At the DFT-PBEsol level, Ga3NP2 [No. 119] (-3% [001] uniaxial strain, lateral dimensions fixed) shows a total energy per atom referenced to zero strain of 8.061 meV/atom and a longitudinal stress in uniaxial tension (+) or compression (−) of -4.688 GPa.
According to PET-OMAD-S (machine-learned potential), Sn4SrSeS4 [No. 44] (remark: doubtful: the cell and its end members may not have kept one structure) has a mixing enthalpy with respect to Immm SrSn4Se5 and Immm SrSn4S5 of -2.752 meV/atom.